Simulation summary

Crystal  Space group  Theory  Result
Ag₂CuTaTe₄  P4̄2m  the RPA on formation and cohesion (on r2SCAN's orbitals)  RPA cohesive energy 3.47 eV per atom; formation energy from exact exchange plus RPA correlation (EXX+RPA) -0.257 eV per atom
MnFe5  P4/mmm  r²SCAN  magnetic moment per atom 0.00 μB/atom